{"formula": "N at the coincidence interface of Rh(111) with N-terminated wurtzite AlN(000-1)", "case": "one solute atom per 0.75 nm², matched at 4:3 surface cells, rotated by 30°, AlN strained by -0.1% and -0.1%", "xc": "r2SCAN", "remark": "not checked against measurements; an idealized interface, with no sites tried inside the AlN; includes a transfer of charge that parted faces wouldn't have", "free-surface segregation energy from an interstitial site in bulk Rh (negative if bound) (solute on the AlN fracture surface) [eV]": -1.62}
{"formula": "O at the Σ9 (114)[1-10] symmetric tilt grain boundary in fcc Rh", "case": "one solute atom per 1.23 nm²", "xc": "r2SCAN", "remark": "not checked against measurements; the host has moments that may be an artifact; the fracture surfaces are metastable", "free-surface segregation energy from an interstitial site in bulk Rh (negative if bound) (solute at its most stable site on either fracture surface) [eV]": -3.34}
{"formula": "boron at the coincidence-lattice interface of rhodium (111) with the nitrogen-terminated (111) face of TiN", "case": "one solute atom per 1.00 nm², with TiN strained -0.4% and -0.4% to fit a 16:13 surface-cell match at 13.9° rotation", "xc": "r2SCAN", "remark": "not checked against measurements; an idealized interface, with no sites tried inside the TiN; the host has moments that may be an artifact", "free-surface segregation energy from an interstitial site in bulk Rh (negative if bound) (solute on the Rh fracture surface) [eV]": -0.33}
{"formula": "interfacial N in coherently matched Rh(111)/Ru(0001)", "case": "areal solute density 1/0.75 nm⁻², commensurate 1:1 surface cells, θ = 0°, ε(Ru) = -0.6%, -0.6%", "xc": "r2SCAN", "remark": "not checked against measurements; an idealized interface, with no sites tried inside the Ru; the host has moments that may be an artifact; the conductor would break within itself first", "free-surface segregation energy from an interstitial site in bulk Rh (negative if bound) (solute on the Rh fracture surface) [eV]": -2.22}
{"formula": "B at the coincidence heterointerface of Rh(111) on Si-terminated 3C-SiC(111)", "case": "one solute atom per 0.75 nm², with SiC strained 0.7% and 0.7% to fit a 4:3 surface-cell match at 30° rotation", "xc": "r2SCAN", "remark": "not checked against measurements; an idealized interface, with no sites tried inside the SiC; a lower, rearranged form isn't counted; the conductor would break within itself first", "free-surface segregation energy from an interstitial site in bulk Rh (negative if bound) (solute on the Rh fracture surface) [eV]": -0.32}
{"formula": "C at the Rh/SiO2 coincidence phase boundary, (111) plane of Rh against the O-terminated (0001) plane of α-quartz SiO2", "case": "one solute atom per 0.81 nm², with SiO2 strained -1.5% and -1.5% to fit a 13:4 surface-cell match at 13.9° rotation", "xc": "r2SCAN", "remark": "not checked against measurements; an idealized interface, with no sites tried inside the SiO2; the host has moments that may be an artifact; the fracture surfaces are metastable; the bare oxygen-rich face may have a lower form", "free-surface segregation energy from an interstitial site in bulk Rh (negative if bound) (solute on the Rh fracture surface) [eV]": -1.35}
{"formula": "N at the coincidence interface of Rh(111) with N-terminated WC-type TaN(0001)", "case": "one solute atom per 1.00 nm², with TaN strained 1.5% and 1.5% to fit a 16:13 surface-cell match at 13.9° rotation", "xc": "r2SCAN", "remark": "not checked against measurements; an idealized interface, with no sites tried inside the TaN; the host has moments that may be an artifact; the fracture surfaces are metastable", "free-surface segregation energy from an interstitial site in bulk Rh (negative if bound) (solute on the Rh fracture surface) [eV]": -2.24}
{"formula": "C impurity at the coincidence interface of (111)-oriented Rh and (0001)-oriented Ti", "case": "areal solute density 1/1.00 nm⁻², commensurate 16:13 surface cells, θ = 13.9°, ε(Ti) = 1.6%, 1.6%", "xc": "r2SCAN", "remark": "not checked against measurements; an idealized interface, with no sites tried inside the Ti; a lower structure may exist; the conductor would break within itself first", "free-surface segregation energy from an interstitial site in bulk Rh (negative if bound) (solute on the Ti fracture surface) [eV]": -1.66}
{"formula": "H at the coincidence interface of Rh(111) with bcc Ta(110)", "case": "one solute atom per 0.75 nm², matched at 6:5 surface cells, rotated by 19.5°, Ta strained by -0.4% and -2.4%", "xc": "r2SCAN", "remark": "not checked against measurements; an idealized interface, with no sites tried inside the Ta; the host has moments that may be an artifact; the conductor would break within itself first", "free-surface segregation energy from an interstitial site in bulk Rh (negative if bound) (solute on the Rh fracture surface) [eV]": -0.86}